Calculated properties

LDA predicts that AtBr2Cl (Cmc21) (remark: doubtful: it relaxed to a cell whose proportions differ from the given one's by over 8%) has an electron band mass of 0.30 m0.